DFT results

Task: estimate the r²SCAN+rVV10 result for antipolar Pbca-ZrO₂ with 3.12% of the host cations replaced by manganese and 1.56% of the oxygen sites left vacant to compensate (fully relaxed, single Zr₃₁MnO₆₃ SQS).
Answer: effective coordination number of Mn 5.9, mean bond length of Mn 2.186 Å, effective coordination number of Zr 6.7, mean bond length of Zr 2.146 Å, effective coordination number of O 3.4 and mean bond length of O 2.145 Å

Task: estimate the HSE06 on r²SCAN geometries result for the 24 Ga atoms in amorphous InGaZnO4 of low density (5.24 g/cm³) (defect-free, quenched sample 1) (remark: such values missed their lab check; a learned potential made the glass).
Answer: mean size of the quadrupole coupling C_Q of ⁷¹Ga (over all) 16.8 MHz, mean size of the quadrupole coupling C_Q of ⁷¹Ga (over the 20 bonded to 4 O) 16.9 MHz and mean size of the quadrupole coupling C_Q of ⁷¹Ga (over the 4 bonded to 5 O) 16.0 MHz

Q: What does transition-state theory on r²SCAN+rVV10 give for the reaction HfCl4 → HfCl3* + Cl* at a full inhibitor layer of trichloro(propyl)silane (bound by Si(nPr)Cl3 → SiC3H7* + 3 Cl*; 1.3 per nm²) on bare W(110) (1.48 nm² cell, gas at 10 Pa) (remark: not checked against measurements; from a constrained structure, not a true saddle; the inhibitors move aside, over an unknown barrier; with estimated vibrations)?
A: The log10 of the net rate per site in s⁻¹, ignoring competing reactions (150 °C) is 4.2, the log10 of the net rate per site in s⁻¹, ignoring competing reactions (250 °C) is 4.1 and the log10 of the net rate per site in s⁻¹, ignoring competing reactions (350 °C) is 3.8.

Task: estimate the harmonic transition-state theory on RPBE//rev-vdW-DF2 result for the reaction Ru(dmbd)(CO)2* → Ru(CO)2* + dmbd* on Ru(10-15) (dmbd: 2,3-dimethylbutadiene) (remark: a bond is so stretched that an adsorbate may be little more than its pieces).
Answer: log10 of the forward rate constant in s⁻¹ (200 °C) 8.3, log10 of the forward rate constant in s⁻¹ (300 °C) 9.0 and log10 of the forward rate constant in s⁻¹ (400 °C) 9.5

Q: What does r2SCAN meta-GGA give for the (C_O + Mg_Si) complex in alpha-quartz SiO₂ (charge state +1, C1 symmetry)?
A: The bond length C-O (the shortest at the defect, 72-site cell, one k-point) is 1.351 Å and the net spin moment is 1 μB.

Q: What does optB88-vdW//r²SCAN+rVV10 give for the reaction SiMe2(C2H4CF3)(NMe2) → SiMe2(C2H4CF3)* + NMe2* (SiMe2(C2H4CF3)(NMe2) = (dimethylamino)dimethyl(3,3,3-trifluoropropyl)silane) on amorphous Al₂O₃ film surface with an areal OH density of 7.2/nm² (simulation cell cross-section 1.11 nm²) (remark: not checked against measurements; one patch of a glass that a learned potential made; other bonds change too; the slab has a lower form)?
A: The reaction energy (from the separated reactants to the adsorbed products) is -0.15 eV.

Q: What does ωB97M-V/SMD//B3LYP-D4 give for the aqueous cleavage of the Si-O bond of SiF3-OPO(OH)2 (a cluster model of phosphosilicate glass) by HF with H3O⁺ (reactants plus 3 explicit H2O, preformed etchant complex conc. 1 M, associative mechanism) (remark: this method missed its lab check)?
A: The electronic energy of the product complex relative to the separated reactants is -90.5 kJ/mol.

Task: estimate the r2SCAN meta-GGA result for diffusion of interstitial oxygen in WC (space group P6̄m2, No. 187) (highest saddle point along the three-dimensional migration path, O adjacent to 1 C and 1 W).
Answer: shortest O-C distance 1.49 Å, shortest O-W distance 1.88 Å, distance of O from the nearest ideal C site 1.31 Å and length of O's hop 2.02 Å

Q: What does r²SCAN with semicore states give for an O atom (bonded to 1 In and 4 Zn at 1.94 to 2.36 Å) in amorphous In-Zn oxide (In:Zn = 1:1) (defect-free, quenched sample 3) (remark: such values missed their lab check; a learned potential made the glass)?
A: The quadrupole coupling C_Q of ¹⁷O is 3.06 MHz.

Q: What does DD-r²SCAN give for the (O_N + Va_Al) complex in AlN (lowest-energy configuration for each charge state) (remark: not checked against measurements)?
A: The transition level above valence band (-1/-2) is 2.99 eV, the pressure coefficient of the transition level's height above the valence band (-1/-2) is 5 meV/GPa and the pressure coefficient of the transition level's depth below the conduction band (-1/-2) is 39 meV/GPa.

Q: What does rev-vdW-DF2 on r²SCAN+rVV10 geometries give for one Cu atom on a substrate-free GaS single layer with an isolated S vacancy in the uppermost S plane (remark: not checked against measurements; a trap on the path costs more to leave; from below, a trap on the path costs more to leave; leaving the opening costs more)?
A: The barrier to pass through the sheet from where it lands (from above) is 1.46 eV and the barrier to pass through the sheet from where it lands (from below) is 0.58 eV.

Task: estimate the DFT (PBEsol) result for a stack of amorphous SiO2 between TiN(001) electrodes with 1.7 more O per nm² (interface 2) (remark: one small model of the interface; the same calculation in HSE06 failed its lab check on electron barriers).
Answer: hole barrier from the Fermi level to the oxide's VBM 3.33 eV

Q: What does PBEsol on r²SCAN+rVV10 geometries give for anatase TiO2 with 2 In for Ti and 1 W for Ti in 8 formula units (lowest arrangement found, stress-free, space group P1, the ideal anatase cell's axes a ≤ b) (remark: not checked against measurements)?
A: The mean Born effective charge of W along a is 6.48 e, the mean Born effective charge of W along b is 6.46 e, the mean Born effective charge of W along c is 7.19 e, the mean Born effective charge of O along a is -2.82 e, the mean Born effective charge of O along b is -2.77 e and the mean Born effective charge of O along c is -2.52 e.

Q: What does harmonic transition-state theory on rev-vdW-DF2 give for the reaction SiBr3* → SiBr2* + Br* on Mo(321) (remark: this method missed its lab check on barriers; a reactant or product has no intact minimum; further bonds break past the saddle)?
A: The log10 of the forward rate constant in s⁻¹ (200 °C) is 12.1, the log10 of the forward rate constant in s⁻¹ (300 °C) is 12.2 and the log10 of the forward rate constant in s⁻¹ (400 °C) is 12.3.

Q: What does r²SCAN+rVV10 give for AlN (wurtzite), Si content 6.25% of cation sites, compensating cation vacancies 2.08% of cation sites (film orientation (0001), +1% biaxial strain, single quasi-random Al₄₄Si₃N₄₈ supercell, mono-domain)?
A: The clamped-ion piezoelectric constant e33 is -0.38 C/m², the internal-strain part of the piezoelectric constant e33 is 2.08 C/m² and the clamped-ion elastic constant C33 is 461 GPa.

Task: estimate the PBE0-D3(BJ) result for gaseous W(iPr)F5.
Answer: W-C distance (centre to ligand) 2.126 Å, shortest W-F distance (centre to ligand) 1.846 Å, longest W-F distance (centre to ligand) 1.856 Å, intrinsic atomic orbital charge on the central W 2.30 e and Bader charge on the central W 3.20 e